Computed values

crystal & system & functional & remark & ¹⁷O quadrupole coupling C_Q (eQV_zz/h) [MHz] \\
\hline
amorphous InGaZnO4 & O atom (bonded to 1 In and 2 Ga; 3.97 Å from the defect) at interstitial H (charge +1; as a hydroxyl; nearest metals Ga at 2.4 Å, In at 2.5 Å, In at 2.7 Å, In at 2.9 Å and In at 3.0 Å) & LAK on r2SCAN geometries & such values missed their lab check; a learned potential made the glass & 3.53 \\